Calculated properties

According to r2SCAN meta-GGA, O interstitial in amorphous In-Ga-Zn-O (In:Ga:Zn = 1:4:1) (at a site where it rests at charge 0 as a peroxide ion, with O bonded to Ga at 1.94 Å, In at 2.22 Å, and O bonded to Ga at 1.93 Å, Ga at 2.27 Å, Fermi level at the conduction band minimum, against ½O2) (remark: a learned potential made the glass; not checked against measurements, and a related check on crystals missed; a single hole may be bound too weakly; one site in one model; a lower form of another sort isn't counted) has a formation energy (charge -1) of -0.22 eV.